Calculated properties

TiCu3 (0001) (P63/mmc), 8.3 Å film | r2SCAN | work function: 4.53 eV
Ag2In (010) (Pnma), 4.2 Å film | PBEsol | work function: 4.13 eV
Sc6RuP2 (P-62m), (10-10) surface, 6.2 Å film | LDA | work function: 2.42 eV
Zr4N3 (100) (I4/mmm), 11.4 Å film | HSEsol | work function: 2.67 eV
TaNiAl2 (P4/mmm), (110) surface, 8.0 Å film | TASK | work function: 4.14 eV
RuCo2PtAl4 (11-20) (R-3m), 10.3 Å film | PBEsol | work function: 4.93 eV
Pt4Cu3 (100) (I4/mmm), 4.1 Å film | PBEsol | work function: 5.10 eV
Au2Ag6Sb (Immm), (010) surface, 4.3 Å film | r2SCAN (remark: doubtful) | work function: 4.06 eV
MgRh4Ge6 (I-42m), (001) surface, 4.5 Å film | HSE06 (remark: doubtful) | work function: 4.99 eV
Ag5Cu (P4/mmm), (110) surface, 6.0 Å film | HSE06 | work function: 4.20 eV
AuSn (Pnma), (100) surface, 17.3 Å film | LDA | work function: 4.54 eV
WReS4, substitutional Se on the S site (Se(S)) (site 3 of 4) in a sheet, 1 in 24 | PBEsol (remark: doubtful) | work function: 5.54 eV
Hf2MoZn2 (100) (Cmmm), 7.3 Å film | HSE06 | work function: 3.56 eV
La3Ni7Cu2 (100) (C2/m), 8.2 Å film | HSE06 | work function: 3.27 eV
NiSn (11-20) (P63/mmc), 13.7 Å film | PBEsol | work function: 4.58 eV
Ni3Sb (I4/mmm), (100) surface, 3.7 Å film | HISS | work function: 4.85 eV
CrMnAl2 (110) (P4mm), 10.2 Å film | HSE06 | work function: 4.66 eV
Mg2Sc3Cu (110) (P4/mmm), 9.2 Å film | PBEsol | work function: 3.51 eV
Pd4Au5 (100) (I4/mmm), 4.3 Å film | r2SCAN | work function: 4.83 eV
OsTe2 (100) (Pnnm), 21.1 Å film | r2SCAN | work function: 4.57 eV
Sc4Pd2AuIn (11-20) (R-3m), 4.7 Å film | PBEsol | work function: 3.63 eV
Ti2CO (110) (I41/amd), 9.0 Å film | SCAN+rVV10 | work function: 3.19 eV
Li2CuSn2 (001) (I41/amd), 9.6 Å film | PBEsol | work function: 3.84 eV
MgNi2Cu3 (0001) (R-3m), 18.8 Å film | BEEF-vdW | work function: 4.31 eV
Y2IrSi2, (100) film, about 13 Å thick (on the ordered crystal's own axes), with Lu for the outermost Y | HSE06 | work function: 3.66 eV
La8AuZn2 (100) (C2/m), 9.0 Å film | HSE06 | work function: 2.91 eV
NiAuSn6 (110) (C2/m), 9.9 Å film | HSEsol | work function: 4.36 eV
Pd6AuIn8 (0001) (R-3), 11.0 Å film | r2SCAN | work function: 4.22 eV
Ti4Nb4Zn (100) (I4/mmm), 4.7 Å film | HSE06 | work function: 3.58 eV
IrIn (010) (C2/m), 4.4 Å film | HSE06 | work function: 4.58 eV
Ti3In, (10-10) thin film, about 10 Å thick | HSE06 (remark: doubtful: the cells may differ in a second way, such as a distortion that only some of them made, so their differences needn't come from the stated change) | work function: 4.23 eV
PtNiAl3 (11-20) (P3m1), 6.2 Å film | r2SCAN | work function: 4.77 eV